Cs2TiBr4Cl2 (I4/mmm) / DFT (r2SCAN) / V/N 34 Å^3/atom
ordered AgMgInTe$_{0.5}$Se$_{2.5}$ (#1) / DFT (r2SCAN) / ρ$_{calc}$ 4.926 g/cm³ / average distance from each atom to its closest neighbor 2.593 angstrom / lattice parameter a 7.461 angstrom / cell length b 7.484 angstrom / cell parameter along the c axis 7.509 angstrom / mean Mg-site bond distance (CN = 4) 2.623 angstrom
Rb$_{4}$GaBr$_{5}$ (#79) / hybrid DFT (HSE06) / calculated bandgap 4.5 eV
La$_{2}$Rh (#166), -2.4% (0001) biaxial strain, out-of-plane dimension fixed / DFT (r2SCAN) (remark: without LO-TO splitting) / maximum zone-center phonon frequency (no LO-TO splitting) 132 cm-1
ScTaGa (#129) / DFT (PBEsol) (remark: doubtful) / DOS within ~0.2 eV of E$_{F}$ 0.616 states/eV per atom
Ca$_{2}$WO$_{5}$ (#15) / DFT (PBEsol) / one-third of the trace of the high-frequency dielectric tensor 4.621 / n$_{avg}$ (long-wavelength limit, mean over directions) 2.150
Fe$_{3}$N$_{2}$ (#139), +0.75% [100] uniaxial strain / BEEF-vdW (remark: not the ground state) / DOS within ~0.4 eV of E$_{F}$ 1.096 states/eV per atom / maximum site-projected spin moment 2.528 μB / E$_{strain}$ 0.227 meV atom⁻¹ / uniaxial stress (+ tensile, − compressive) 1.449 GPa
Hf$_{3}$RuN$_{4}$ (#65) / HISS / calculated bandgap 0.0 eV